Computed values

Formula	Symmetry	Functional	E<sub>surf</sub> [J/m2]
(001)-oriented MoZr<sub>2</sub>N<sub>2</sub> surface	#129	DFT-r2SCAN	1.39